{"formula": "In dangling bond (backed by two As and one O) with added Cl near the interface of HfO2 on In-terminated InAs(001)", "case": "depth 0.2 Å in InAs from interface 1, upper cation-terminated InAs(001)/HfO₂ interface", "xc": "HSE", "remark": "one site in one model; shallow levels aren't counted; a lower structure may be missing; the passivant also bonds to other atoms", "q (E_VBM ≤ EF ≤ E_CBM, InAs) [e]": 0.00}